Formula	Case	Functional	Proportion of Cu 3d character in the extra electron's orbital in the optimised anion structure [%]	Proportion of O 2p character in the extra electron's orbital in the optimised anion structure [%]	r.m.s. radius of the attached electron's orbital in the geometry-optimised anion [Å]
gaseous Cu(hfac)2	name: bis(hexafluoroacetylacetonato)copper	ωB97M-V//ωB97X-D3(BJ)	77	16	1.4